{"compound": "(20-21) Co4MnY surface", "space_group": "P-6m2", "method": "r²SCAN", "surface formation energy [J m⁻²]": 2.09}
{"compound": "MgO3Si", "space_group": "R-3", "system": "temperature: 300", "method": "Boltzmann equation in PET-MAD, on a structure that the potential relaxed and DFT didn't", "proportion of lattice thermal conductivity due to interband phonon tunnelling at 300 K (Boltzmann transport, machine-learned interatomic potential) [%]": 2.41, "4-phonon scattering normalised by total scattering for heat-transporting modes at 300 K (phonon Boltzmann equation, MLFF) [%]": 2.9, "κ-weighted median phonon MFP (MLIP, BTE, 300 K) [nm]": 38.3, "κ_lat (a axis, 300 K, MLIP-BTE) [W/m·K]": 25.55, "lattice thermal conductivity along the b axis at 300 K from the Boltzmann transport equation with a machine-learning potential [W/m·K]": 25.55, "phonon thermal conductivity along the c axis at 300 K from the BTE with an ML potential [W/m·K]": 18.75, "measured": "MgO3Si (enstatite, Pbca): thermal conductivity 4.5 W/(m K) (298 K, average of literature measurements, mostly 20-35 C), thermal conductivity 4.47 W/(m K) (293 K)"}
{"compound": "B21O24N5", "space_group": "R32", "method": "HSE", "ΔEf [eV/atom]": -2.22}
{"compound": "(201) Be2FeNi surface", "space_group": "P4/mmm", "method": "r²SCAN", "surface formation energy [J m⁻²]": 2.69}
{"compound": "VWO4", "space_group": "C2/m", "method": "r2SCAN+U", "magnetic moment per atom [μ_B/atom]": 0.00}
{"compound": "RbKHfTaON3", "space_group": "R3m", "method": "r²SCAN", "ΔEf [eV/atom]": -1.53}
{"compound": "ordered BaHf0.125Ti0.875O3", "space_group": "I4mm", "method": "r²SCAN", "average volume per atom [Å^3/atom]": 13.1}
{"compound": "Ga2HgSe2Si6", "space_group": "R-3m", "method": "r2SCAN+rVV10", "calculated E_gap [eV]": 1.04}